Simulation summary

Crystal & Space group & System & Theory & Remark & Formation energy E$_f$ [eV] \\
\hline
Ca3RhZn3 & P-1 & neutral Zn vacancy (7-fold site), 28-atom cell, from the pure elements & PET-MAD-S 1.6 (machine-learned potential) & - & 0.70 \\
Ni$_7$PdGe$_2$Si$_6$ & #6 & neutral Ge self-interstitial, 32-atom cell, from the pure elements & PBEsol & - & 3.60 \\
Ga4Al2P3Sb3 & Pm & neutral Sb vacancy (next to 1 Al and 3 Ga), 24-atom cell, from the pure elements & r2SCAN & doubtful & 2.89 \\
yttrium nickel aluminum silicide Y$_2$NiAl$_4$Si$_2$ & #139 & neutral Y vacancy defect, 36-atom cell, from the pure elements & SevenNet-l3i5 (machine-learned potential) & - & 2.62 \\
Mo$_3$S$_3$Br & #148 & neutral Br on the Mo site, 28-atom cell, from the pure elements & r2SCAN+SOC & doubtful: it includes the strain energy of another functional's geometry & 4.51 \\
Fe3CuSb12 & R-3 & neutral Fe vacancy, 32-atom cell, from the pure elements & PBEsol & - & 1.40 \\
intermetallic MgZrAu$_6$ & #12 & neutral Au vacancy defect (next to 8 Au, 2 Mg and 2 Zr), 32-atom cell, from the pure elements & r2SCAN & - & 1.05 \\
intermetallic Co$_3$Pd & #123 & neutral interstitial B atom, 32-atom cell, Pd-rich & PBEsol & - & -0.05 \\
intermetallic CaAu$_2$GaAl & #129 & neutral Au vacancy defect (4-fold site), 30-atom cell, from the pure elements & PBEsol & - & 1.18 \\
intermetallic Sr$_5$Au$_2$Sn$_5$ & #12 & neutral Sr vacancy defect (next to 1 Au, 8 Sn and 5 Sr), 36-atom cell, from the pure elements & PBEsol & - & 2.27 \\
intermetallic Nb$_3$Ru & #225 & neutral interstitial H atom, 32-atom cell, from the pure elements & PET-MAD-S 1.6 (machine-learned potential) & - & -0.03 \\
GaAl2N2As & P3m1 & neutral N-on-As antisite (site 2 of 2), 48-atom cell, from the pure elements & LDA & doubtful: it includes the strain energy of another functional's geometry & -1.87 \\
VMo$_3$S$_6$Se$_2$ & #8 & neutral vanadium on the Mo site (next to 6 S), 24-atom cell, from the pure elements & r2SCAN+rVV10 & doubtful: it includes the strain energy of another functional's geometry & -0.16 \\
Ti3SnN & Cmcm & neutral Ti vacancy (15-fold site), 30-atom cell, from the pure elements & PBEsol & - & 2.77 \\
RuPdGaAl & Pmmm & neutral Ru-on-Al antisite, 32-atom cell, from the pure elements & PBEsol & - & 3.23 \\
intermetallic Ta$_2$Zn$_3$Al$_3$ & #47 & neutral Al on the Ta site, 32-atom cell, from the pure elements & BEEF-vdW & doubtful: it includes the strain energy of another functional's geometry & 1.27 \\